First-principles data

* the third transition state in the aqueous cleavage of the Si-O bond of Si(OH)3-OGa(OH)2(H2O) (a cluster model of a silicate of Ga) by water (helped by H3PO4), 3 further explicit waters, etchant at 1 mol/L, associative path; at this point: 2 H transfers: ωB97M-V/SMD//B3LYP-D4 Si(central)–O(leaving) Wiberg index 0.54, IAO partial charge of the central Si 1.88 e, net atomic charge of the leaving O from IAO population analysis -0.82 e
* second intermediate in the aqueous cleavage of the Si-O bond of Si(OH)3-OSiH3 (a cluster model of SiO2) by water (helped by H2PO4⁻), 3 further explicit waters, etchant at 1 mol/L, associative path; at this point: adduct: ωB97M-V/SMD//B3LYP-D4 Si(central)–O(leaving) Wiberg index 0.53, IAO partial charge of the central Si 1.86 e, net atomic charge of the leaving O from IAO population analysis -1.02 e
* first transition state in the aqueous cleavage of the Si-O bond of Si(CH=CH2)(OH)2-OSiH3 (a cluster model of a low-k film or a silane's monolayer) by water (helped by H3PO4), 3 further explicit waters, etchant at 1 mol/L, associative path; at this point: Si-O forms: ωB97M-V/SMD//B3LYP-D4 Si(central)–O(leaving) Wiberg index 0.66, IAO partial charge of the central Si 1.78 e, net atomic charge of the leaving O from IAO population analysis -1.02 e, Si-O Wiberg bond order (forming bond) 0.22
* third transition state of the Si-O cleavage reaction in the aqueous etching of SiO2 by HF (modeled with the Si(OH)2F-OSiH3 cluster), 3 further explicit waters, etchant at 1 mol/L, associative path; at this point: Si-O breaks: ωB97M-V/SMD//B3LYP-D4 Si(central)–O(leaving) Wiberg index 0.22, IAO partial charge of the central Si 2.00 e, net atomic charge of the leaving O from IAO population analysis -0.86 e
* second activated complex formed as HF splits the silicon–oxygen bond of Si(OSiH3)F2-OSiH3 (a cluster mimicking SiO2) in aqueous solution, 3 further explicit waters, etchant at 1 mol/L, associative path; at this point: H transfer: ωB97M-V/SMD//B3LYP-D4 Si(central)–O(leaving) Wiberg index 0.46, IAO partial charge of the central Si 2.01 e, net atomic charge of the leaving O from IAO population analysis -0.89 e
* first intermediate in the aqueous cleavage of the Si-O bond of Si(OH)-O at a corner of the prism Si6O9, on the edge between its two triangles, whose other corners bear H (a cluster model of SiO2) by HF2⁻, 3 further explicit waters, etchant at 1 mol/L, associative path; at this point: adduct: ωB97M-V/SMD//B3LYP-D4 Si(central)–O(leaving) Wiberg index 0.64, IAO partial charge of the central Si 1.91 e, net atomic charge of the leaving O from IAO population analysis -1.01 e, Wiberg bond order (WBO) of the new silicon–fluorine bond 0.50
* second transition state for Si–O bond cleavage in the SiO2 cluster model Si(OH)3-OSi(OH)3 by HF and H3O⁺ in aqueous solution, 3 further explicit waters, etchant at 1 mol/L, its parts already together, associative path; at this point: 2 H transfers: ωB97M-V/SMD//B3LYP-D4 Si(central)–O(leaving) Wiberg index 0.63, IAO partial charge of the central Si 1.92 e, net atomic charge of the leaving O from IAO population analysis -1.02 e
* the first transition state in the aqueous cleavage of the Si-O bond of SiF-O at a corner of the cage Si4O6, whose other corners bear H (a cluster model of SiO2) by OH⁻, 3 further explicit waters, etchant at 1 mol/L, associative path; at this point: Si-O forms and H transfer: ωB97M-V/SMD//B3LYP-D4 Si(central)–O(leaving) Wiberg index 0.71, IAO partial charge of the central Si 1.99 e, net atomic charge of the leaving O from IAO population analysis -1.01 e, Si-O Wiberg bond order (forming bond) 0.07
* third intermediate in the aqueous cleavage of the Si-O bond of SiF3-OPO(OH)2 (a cluster model of phosphosilicate glass) by HF, 3 further explicit waters, etchant at 1 mol/L, associative path; at this point: adduct: ωB97M-V/SMD//B3LYP-D4 Si(central)–O(leaving) Wiberg index 0.33, IAO partial charge of the central Si 2.01 e, net atomic charge of the leaving O from IAO population analysis -0.84 e
* the second transition state in the aqueous cleavage of the Si-O bond of Si(CH3)2(OH)-OSi(OH)3 (a cluster model of a low-k organosilicate) by OH⁻, 3 further explicit waters, etchant at 1 mol/L, associative path; at this point: Si-O breaks: ωB97M-V/SMD//B3LYP-D4 Si(central)–O(leaving) Wiberg index 0.20, IAO partial charge of the central Si 1.69 e, net atomic charge of the leaving O from IAO population analysis -1.07 e
* first transition structure for hydrolytic Si–O bond scission aided by H3PO4 in Si(OSiH3)F2-OSiH3 (a molecular model of SiO2) in aqueous medium, 3 further explicit waters, etchant at 1 mol/L, associative path; at this point: Si-O forms: ωB97M-V/SMD//B3LYP-D4 Si(central)–O(leaving) Wiberg index 0.73, IAO partial charge of the central Si 2.00 e, net atomic charge of the leaving O from IAO population analysis -1.02 e, Si-O Wiberg bond order (forming bond) 0.26
* third transition state in the aqueous cleavage of the Si-O bond of Si(CH3)(OH)2-OSiH3 (a cluster model of a low-k organosilicate) by H2F3⁻, 3 further explicit waters, etchant at 1 mol/L, associative path; at this point: Si-O breaks and 2 H transfers: ωB97M-V/SMD//B3LYP-D4 Si(central)–O(leaving) Wiberg index 0.34, IAO partial charge of the central Si 1.82 e, net atomic charge of the leaving O from IAO population analysis -0.91 e